Calculated properties

Compound & Symmetry & System & Method & Remark & Result \\
\hline
Ca4Ru4B3C & No. 107 & - & HISS & - & density of states within about 0.4 eV of the Fermi level 0.286 states/eV per atom; energy of mixing from CaRuB and CaRuC in the P4/nmm structure -22.47 meV/atom \\
ordered InTe0.625Se0.125S0.25 & - & isolated sheet & HSE06 & - & formation energy -0.51 eV/atom \\
VZn7 & No. 225 & neutral Zn on the vanadium site (Zn_V), supercell of 32 atoms & r2SCAN+D3(BJ)-ATM & doubtful & net spin moment of the cell 4.975 μB \\
Ba2CaMg3 & P4/mmm & - & HSE06 & - & density of states within about 0.4 eV of the Fermi level 0.772 states/eV per atom \\
V3Cu & Cmmm & (010) surface, 3.9 Å film & PBEsol & - & surface energy 2.44 J/m2 \\
Ir5In3 & No. 65 & neutral Ir monovacancy (VIr) (site 2 of 3), 32-site supercell, μ_In at the In-rich limit & r2SCAN & - & formation energy 0.44 eV \\
In3AlN3P & No. 156 & O replacing N (ON) (next to 1 Al), 1 of 12 replaced & SevenNet-0 (machine-learned potential) & - & substitution energy -2.66 eV \\
Mn3Sn2S2 & R-3m & neutral Mn vacancy, 28-atom cell & TM & - & net spin moment of the cell 21 μB; largest spin moment on one atom 2.137 μB \\
TiPt5P & P4/mmm & neutral Ti interstitial, 28-atom cell & optB88-vdW & - & density of states within about 0.4 eV of the Fermi level 0.854 states/eV per atom \\
ScGeBiTe4 & No. 160 & isolated sheet, 1L & HSE03 & - & theoretical smallest direct gap 1.190 eV \\
YCu2Sb2S2O4 & No. 139 & neutral Sb monovacancy (VSb), supercell size: 44 atoms, reference: pure elements & LDA & doubtful: it includes the strain energy of another functional's geometry & formation energy 4.19 eV \\
BaSr2Mn2Si4O14 & C2 & neutral Mn vacancy (10-fold site), 46-atom cell & HSE06 & - & theoretical widest gap near the Fermi level 2.417 eV; theoretical gap between filled and empty levels 2.417 eV; net spin moment of the cell 9 μB; largest spin moment on one atom 2.766 μB \\
Ba2Pt3 & - & (110) film, about 7 Å thick, with Pd for the outermost Pt & PBEsol & - & mean distance to the nearest neighbour 2.771 Å; height between the outermost atoms 6.446 Å; distance from a replaced site to the nearest atom of the rest of the film 2.659 Å \\
Rb2PdI6 & I4/m & (101) surface, 19.0 Å film & mTASK & - & ionization energy 5.77 eV \\
InGa5TeSe5 & - & neutral Ga vacancy (site 4 of 5) in a sheet, 36-atom cell, from the pure elements & HSE06 & doubtful: it includes the strain energy of another functional's geometry & formation energy 3.35 eV \\
Cs2MnF2Cl4 & No. 139 & (100) face, slab thickness = 10.3 Å & PBEsol & - & ionization energy 6.48 eV \\
HfSe & No. 109 & Ti replacing Hf (TiHf), 1 of 18 replaced & r2SCAN & - & theoretical gap between filled and empty levels 0.000 eV \\
Sb2STe2 & R-3m & As substituting for Sb, 1 in 14 & HISS & - & theoretical widest gap near the Fermi level 0.630 eV; theoretical gap between filled and empty levels 0.630 eV \\
CaPS3 & No. 148 & - & PET-MAD-S 1.6+D3(BJ) (machine-learned potential) & - & formation energy -1.29 eV/atom \\
Ru4Zn2GaGe & No. 123 & Si replacing Ge (SiGe), 1 of 4 replaced & MS-B86bl & - & density of states within about 0.4 eV of the Fermi level 0.972 states/eV per atom \\
Y8C3N & No. 166 & - & LDA & - & density of states within about 0.4 eV of the Fermi level 0.825 states/eV per atom \\
Ca4Ir4RuAu3 & P2/m & - & LDA & doubtful: it includes the strain energy of another functional's geometry & energy of mixing from CaIrAu and CaIrRu in the Imma structure -22.49 meV/atom \\
Ta2Ti3Nb4 & No. 69 & - & PET-MAD-S 1.6 (machine-learned potential) & - & formation energy 0.05 eV/atom \\
K4Mg4As2BiSb & I4mm & - & HLE17 & - & mean electron effective mass 0.20 m_e \\